Simulation summary

Q: What does r2SCAN give for the B4P3As (11-20) surface (P3m1) (6.5 Å film)?
A: The valence band maximum below the vacuum level is 5.77 eV.

Task: estimate the r2SCAN+rVV10 result for a neutral Zr vacancy (site 2 of 2) in HfZr4C5 (C2/m) (30-atom cell).
Answer: near-Fermi-level density of states (DOS, window half-width ≈ 0.4 eV) 0.317 states/eV per atom

Task: estimate the PBEsol result for a neutral Al_Ga center in GaAl5As5Sb (P3m1) (48-atom cell).
Answer: calculated largest energy gap near the Fermi level 0.273 eV and calculated energy separation between the highest filled and lowest empty states 0.273 eV

Task: estimate the r2SCAN result for the Cs2PdS2 (110) surface (Cmc2_1) (10.6 Å film).
Answer: CBM depth below vacuum 1.47 eV